Computed values

formula & symmetry & method & remark & result \\
\hline
Zn10Ag2Ca & Fmmm, orthorhombic & r2SCAN meta-GGA & - & imaginary part of the dielectric constant due to interband transitions at 3 eV 9.9; imaginary part of the dielectric constant due to interband transitions at 5 eV 3.7 \\
MgMnZrS4 & Imma & r2SCAN meta-GGA & - & E_form -1.52 eV/atom \\
MgEuGe & Pnma, orthorhombic & r2SCAN meta-GGA & - & bulk modulus K 48 GPa \\
Al2Fe5Cr & I4/mmm, tetragonal & r2SCAN meta-GGA & - & relative change in magnetic moment per unit volumetric strain, (dM/M)/(dV/V) 1.05; hydrostatic bulk modulus 126 GPa \\
Fe8TaZrHf2 & P3m1, trigonal & r2SCAN meta-GGA & - & saturation magnetization 1.03 T; Fermi-level spin polarization 16 % \\
Mg3Fr2F8 & C2/m, monoclinic & r2SCAN meta-GGA & - & calculated smallest direct gap 6.23 eV; bandgap calculated with spin–orbit coupling (SOC) 6.02 eV; calculated direct gap E_g,dir with spin-orbit coupling included 6.02 eV \\
MoCoSeO6 & P2_12_12, orthorhombic & r²SCAN+U+rVV10 & - & average cobalt spin moment with its induced spin polarisation included 3 Bohr magnetons \\
RbCsSiTe2S & C2/m, monoclinic & HSE06 hybrid DFT & - & calculated E_gap 2.79 eV \\
Al8W3 & C2/m, monoclinic & r2SCAN meta-GGA & - & ω_p 0.85 eV; v_F,rms 2.56 ×10⁵ m/s; bulk resistivity × electron mean free path 211 ×10⁻¹⁶ Ω m²; smallest intraband plasma frequency 0.65 eV; maximum Drude plasma frequency 1.03 eV; figure of merit ρλ along the optimal transport axis 162 ×10⁻¹⁶ Ω m² \\
ZrTa2N4 & Cmcm & r2SCAN meta-GGA & - & mass density 10.8 g/cm3 \\
InAu4Sr & F-43m, cubic & r2SCAN meta-GGA & - & optical absorption per unit volume of a small spherical particle in water between 400 and 700 nm 22 μm²/μm³; optical absorption per unit volume of a small spherical particle in water between 700 and 1350 nm 4.1 μm²/μm³ \\
Ga2IrRhY2 & Pmc2_1, orthorhombic & r2SCAN meta-GGA & - & ρλ figure of merit along the worst transport axis 25.3 ×10⁻¹⁶ Ω m² \\
La2FeB10 & Pbam & r2SCAN meta-GGA & - & D(E_F) 0.17 per eV per atom \\
Cu2BaTe2Se6 & P-1, triclinic & r²SCAN+rVV10 & - & hole mass 8° off [110] 0.13 mₑ; effective mass of holes at 24° to the c-axis 0.77 mₑ; m_h* (27° from b*) 2.0 mₑ \\
SnNdRbBr6 & P312, trigonal & r²SCAN+rVV10 & 4f levels left out & calculated smallest direct gap 3.58 eV; bandgap calculated with spin–orbit coupling (SOC) 3.41 eV; calculated direct gap E_g,dir with spin-orbit coupling included 3.41 eV \\
PdCo6La12 & Im-3, cubic & r2SCAN meta-GGA & - & V/N 27.0 A^3/atom \\
TmPdGa2 & Cmcm & r2SCAN meta-GGA & metallic, and in good metals electrons carry most of the heat & K/G 1.98; v_l 4.41 km s⁻¹; sound velocity v_T (shear mode) 2.42 km s⁻¹; Debye velocity 2.70 km s⁻¹; Debye temperature 308 K; κ_ph,min 0.76 W/(m K) \\
γ-lithium iodate & - & r²SCAN shifted to the HSE06 gap & - & direct absorption onset at α = 1 μm⁻¹ 5.33 eV; calculated onset–gap separation (E_onset − E_gap) 0.05 eV; direct absorption onset at α = 10 μm⁻¹ 5.52 eV; α at 589 nm (direct transitions only) 0.00 per μm; ideal solar cell efficiency η (thickness L = 0.5 μm, direct absorption) 0.0 % \\
Nb5Sr4O15 & C2/m, monoclinic & r2SCAN meta-GGA & - & average Bader volume per Sr atom 16.2 Å³; average Bader volume per Nb atom 9.4 Å³; average Bader volume per O atom 13.7 Å³ \\
BiCd2O6P & Cmc2_1, orthorhombic & r²SCAN shifted to the HSE06 gap & - & refractive index along the a axis at 589 nm 1.99; n (E ∥ b, λ = 589 nm) 1.95; index of refraction along c at a wavelength of 589 nm 2.03 \\
YTaB4 & P6/mmm & r2SCAN meta-GGA & - & average Bader volume per Y atom 13.3 Å³; average Bader volume per Ta atom 11.5 Å³; average Bader volume per B atom 9.3 Å³ \\
RhNiBO5 & P-1, triclinic & r²SCAN+U & - & B–O nearest-neighbor distance 1.47 Å; Rh–O nearest-neighbor distance 1.86 Å; Ni–O nearest-neighbor distance 1.91 Å \\
Pt4Au & R-3m & r2SCAN meta-GGA & - & V/N 15.7 A^3/atom \\
Ta4NiTe4 & Pbam, orthorhombic & r²SCAN+rVV10 & - & saturation magnetization 0.021 T; Fermi-level spin polarization -1 % \\
Ni6CaP4 & P-6m2, hexagonal & r2SCAN meta-GGA & - & wavelength of the dip in reflectivity 400 nm; reflectivity at the dip wavelength 36 % \\
ZrY5As6 & C2/m, monoclinic & r2SCAN meta-GGA & - & optical absorption per unit volume of a small spherical particle in water between 400 and 700 nm 12 μm²/μm³; optical absorption per unit volume of a small spherical particle in water between 700 and 1350 nm 4.7 μm²/μm³ \\
Ba4As2P & I-42d, tetragonal & r²SCAN+rVV10 & - & Ba 5p orbital occupancy per atom 6.0; band center ε_5p − E_F of occupied Ba states -12.83 eV; As 4s orbital occupancy per atom 1.8; band center ε_4s − E_F of occupied As states -8.79 eV; As 4p orbital occupancy per atom 4.8; band center ε_4p − E_F of occupied As states -0.75 eV \\
GaCo4Ti5 & P4/mmm, tetragonal & r2SCAN meta-GGA & - & bulk modulus K 153 GPa \\
CdAc2N2Br2 & C2/m, monoclinic & r²SCAN+rVV10 & - & Cd–N nearest-neighbor distance 2.04 Å; Ac–N nearest-neighbor distance 2.45 Å; Cd–Br nearest-neighbor distance 3.39 Å \\
GaCu4P10 & R3m, rhombohedral & r2SCAN meta-GGA & - & modulus of rigidity (G) 44.2 GPa; Young's modulus 114 GPa; Poisson's ratio 0.28; mass density 4.16 g/cm3; hydrostatic bulk modulus 87.1 GPa; A_U 0.46 \\
Rb3LiU3Se8 & R-3m & HSE06 hybrid DFT & - & calculated E_gap 2.24 eV \\
RbVF3 & Pm-3m & r²SCAN+U & - & net magnetic moment μ 0.00 μB/atom \\